Computed values

Mg5Ni [P-62m], neutral Mg-on-Ni antisite, 36-atom cell, Ni-rich / DFT (LDA) (remark: doubtful: it includes the strain energy of another functional's geometry) / formation enthalpy -0.19 eV